Computed values

At the r2SCAN shifted to the HSE06 gap level, calcium selenite (space group P21/m) shows a principal refractive index at 589 nm (axis inclined 54° to c) of 1.82, a refractive index n along [010] at λ = 589 nm of 1.94 and a RI at 589 nm (vibration direction 33° from a) of 1.99.
According to r2SCAN meta-GGA, Sr10Al4Si6O (space group Immm) has a theoretical VBM–CBM gap of 0.0 eV.